{"formula": "the asymmetric 56.4° tilt grain boundary about [111], (-5 9 -4)/(-18 7 11) in fcc Rh", "xc": "r2SCAN", "remark": "may depend on the cell's size", "radius of the largest interstitial hole, to the nearest nucleus [Å]": 2.21}
{"formula": "low-density amorphous structure of InGaZnO4 at 5.53 grams per cubic centimetre", "case": "O atom (bonded to 3 Ga; to 1 In and 3 Ga without the defect; 3.71 Å from the defect) at an O vacancy holding one H (charge +1; as H on metal; the missing O was bonded to 3 Ga and 1 Zn; nearest metals Ga at 2.1 Å, Zn at 2.2 Å, Ga at 2.4 Å, Ga at 2.5 Å and Ga at 3.1 Å)", "xc": "HSE06 on r2SCAN geometries", "remark": "such values missed their lab check; a learned potential made the glass; the structure isn't a minimum in HSE06", "quadrupole coupling C_Q of ¹⁷O [MHz]": 4.87}
{"formula": "TaIr", "sg": "Pmma", "case": "r2SCAN structure, axes b < c < a", "xc": "PBEsol + Boltzmann transport with a constant mean free path", "remark": "the same calculation in r2SCAN missed its lab check", "apparent carrier density from the size of the mean Hall coefficient at 295 K [×10²² cm⁻³]": 11.9, "Hall mobility at 295 K per nm of mean free path [cm²/(V s)]": 0.596}
{"formula": "isolated neutral S–Lu atom pair", "case": "lowest electronic state found, spin-unrestricted", "xc": "scalar-relativistic r2SCAN", "net number of unpaired spins (1.3 Å apart)": 1, "net number of unpaired spins (1.4 Å apart)": 1, "net number of unpaired spins (1.5 Å apart)": 1, "net number of unpaired spins (1.6 Å apart)": 1, "net number of unpaired spins (1.8 Å apart)": 1, "net number of unpaired spins (2 Å apart)": 1}